| Formula | Symmetry | Case | Theory | Remark | Distance between hydrogen and its closest atom in the bulk, charge +1 [angstrom] | Löwdin charge of H in the bulk, charge state +1 [e] |
|---|---|---|---|---|---|---|
| InP | F-43m, no. 216 | H_i at the In core of the Lomer edge dislocation, Burgers vector 1/2⟨110⟩, line along ⟨110⟩, glide plane (001), core structure: 5/7 ring, one defect per 16.7 Å of line | r2SCAN | the crystal between the cell's cores is strongly sheared | 1.42 | -0.02 |